DFT results

- rhombohedral CoAuO₂ (space group No. 166): BLYP calculated occupied-unoccupied gap 0.192 eV